First-principles data

With HSE06, we obtain for a Si dangling bond (backed by three Si, a centre of the Pb family) with added OH near the interface of Si2N2O on Si(001) (0.9 Å into the Si from interface 1) (remark: one site in one model; the site was built around H, so may be tight; a lower structure may be missing; its depth differs with its charge; not checked against measurements) a passivation ΔE referenced to molecular O2 and H2, midgap Fermi level of Si, negative if exothermic of -3.74 eV and an energy change on passivation by H2O, giving off 1/2 H2, with the Fermi level at the centre of the silicon band gap (negative if energy is released) of -1.12 eV. Calculations on a Ge dangling bond (backed by three Ge) with added OH near the interface of HfO2 on Ge(001) (0.6 Å into the Ge from interface 2, the lower (001) face of Ge against HfO2) with HSE06 (remark: one site in one model; the site was built around H, so may be tight; a lower structure may be missing; the passivant also bonds to other atoms; a nearby site is lower; a lower state of another sort isn't counted; its depth differs with its charge; not checked against measurements) yield a passivation ΔE referenced to molecular O2 and H2, midgap Fermi level of Ge, negative if exothermic of -3.46 eV and an energy change on passivation by H2O, giving off 1/2 H2, with the Fermi level at the centre of the germanium band gap (negative if energy is released) of -0.85 eV.